HfSnCl<sub>8</sub> in P2, No. 3, uniaxial strain ∥ [100]: -1.5%; PBE+D3(BJ); longest distance from Hf to its first shell of neighbours: 2.657 Å; mean transverse strain: 0.423 %
HfZrTa<sub>2</sub>O<sub>8</sub> in Pm, No. 6, uniaxial strain ∥ [100]: -4.5%; r²SCAN; longest distance from Hf to its first shell of neighbours: 2.209 Å; mean transverse strain: 1.551 %
Hf<sub>3</sub>ZrO<sub>8</sub> in Amm2, No. 38, +1.6% isotropic strain within the (100) plane; r²SCAN; longest distance from Hf to its first shell of neighbours: 2.065 Å; strain normal to the (100) plane: -1.219 %
HfTiGe<sub>2</sub> in Pmma, No. 51; GGA-PBEsol; longest distance from Hf to its first shell of neighbours: 3.102 Å
HfNb<sub>2</sub>TiO<sub>8</sub> in Cmm2, No. 35, uniaxial strain ∥ [001]: -3%; GGA-PBEsol; longest distance from Hf to its first shell of neighbours: 2.080 Å; mean transverse strain: 1.014 %
Hf<sub>3</sub>Zr in Pmm2, No. 25, P = 0.5 GPa; GGA-PBEsol; longest distance from Hf to its first shell of neighbours: 3.172 Å; change in volume: -0.446 %
Hf<sub>3</sub>TiO<sub>8</sub> in P2/m, No. 10, P = 1.5 GPa; r²SCAN; longest distance from Hf to its first shell of neighbours: 2.076 Å; change in volume: -0.639 %
Hf<sub>3</sub>TiN<sub>4</sub> in Cmmm, No. 65, -1% isotropic strain within the (100) plane; r²SCAN; longest distance from Hf to its first shell of neighbours: 2.237 Å; strain normal to the (100) plane: 0.686 %
Hf<sub>2</sub>WTiO<sub>8</sub> in Cmm2, No. 35, uniaxial strain ∥ [001]: -3.6%; GGA-PBEsol; longest distance from Hf to its first shell of neighbours: 2.093 Å; mean transverse strain: 1.233 %
HfNb<sub>2</sub>N<sub>3</sub> in P2/m, No. 10, P = 5 GPa; r²SCAN; longest distance from Hf to its first shell of neighbours: 2.229 Å; change in volume: -1.581 %
Sc2Hf5ZrN2 in Amm2, -1.5% biaxial strain in the (100) plane; GGA-PBEsol; longest distance from Hf to its first shell of neighbours: 2.379 Å; strain normal to the (100) plane: 1.105 %
Pb<sub>2</sub>HfTiO<sub>6</sub> in Pmm2, No. 25, +0.8% isotropic strain within the (001) plane; GGA-PBEsol; longest distance from Hf to its first shell of neighbours: 2.173 Å; strain normal to the (001) plane: -0.908 %
Hf<sub>2</sub>ZrV in Imm2, No. 44, +0.5% isotropic strain within the (001) plane; GGA-PBE; longest distance from Hf to its first shell of neighbours: 3.526 Å; strain normal to the (001) plane: -0.644 %
HfNb<sub>3</sub>Si<sub>4</sub> in Pm, No. 6, uniaxial strain ∥ [100]: -1.2%; GGA-PBE; longest distance from Hf to its first shell of neighbours: 2.833 Å; mean transverse strain: 0.353 %
Cu<sub>2</sub>CdHfO<sub>4</sub> in C2/m, No. 12, +1% isotropic strain within the (001) plane; GGA-PBE; longest distance from Hf to its first shell of neighbours: 2.136 Å; strain normal to the (001) plane: -1.262 %
HfNbSn2S8 in Cm, -1% biaxial strain in the (100) plane; PBE+D3(BJ); longest distance from Hf to its first shell of neighbours: 2.574 Å; strain normal to the (100) plane: 0.616 %
HfSnO4 in Cmmm, -0.5% biaxial strain in the (001) plane; GGA-PBEsol; longest distance from Hf to its first shell of neighbours: 2.083 Å; strain normal to the (001) plane: 0.340 %
Hf<sub>3</sub>ZrC<sub>4</sub> in Cmmm, No. 65; GGA-PBEsol; longest distance from Hf to its first shell of neighbours: 2.311 Å
BaSrHfTiO<sub>6</sub> in Pmmm, No. 47, -0.5% isotropic strain within the (001) plane; GGA-PBE; longest distance from Hf to its first shell of neighbours: 2.094 Å; strain normal to the (001) plane: 0.317 %
HfSnS<sub>4</sub> in C2/m, No. 12, uniaxial strain ∥ [001]: -3.6%; PBE+D3(BJ); longest distance from Hf to its first shell of neighbours: 2.551 Å; mean transverse strain: 0.940 %
HfZr in Cmmm, No. 65, P = 1.5 GPa; GGA-PBE; longest distance from Hf to its first shell of neighbours: 3.189 Å; change in volume: -1.520 %
HfZrGe<sub>2</sub>O<sub>8</sub> in Pmmm, No. 47; GGA-PBE; longest distance from Hf to its first shell of neighbours: 2.082 Å
baddeleyite-type hafnium oxide, uniaxial strain ∥ [001]: -3%; GGA-PBEsol; longest distance from Hf to its first shell of neighbours: 2.191 Å; mean transverse strain: 0.557 %
Hf<sub>3</sub>ZrS<sub>6</sub>Se<sub>2</sub> in Cm, No. 8, -1.2% isotropic strain within the (100) plane; PBE+D3(BJ); longest distance from Hf to its first shell of neighbours: 2.647 Å; strain normal to the (100) plane: 0.454 %